We ran r²SCAN on PSbSnSr2 (space group P2_1/m, no. 11) and found that its mean bond length between the P site and its 6 nearest neighbours is 2.961 Å.
We ran r²SCAN on BiLu2O8P (space group C2, no. 5) and found that its mean bond length between the P site and its 6 nearest neighbours is 2.002 Å.
We ran r²SCAN on AgO3P (space group C2/m, no. 12) and found that its mean bond length between the P site and its 6 nearest neighbours is 1.712 Å.
We ran rVV10 on PSeCl (space group P21/m) and found that its mean bond length between the P site and its 6 nearest neighbours is 2.632 Å.
We ran r²SCAN on La3LuP3Sb3Y2 (space group Cm, no. 8) and found that its mean bond length between the P site and its 6 nearest neighbours is 2.965 Å.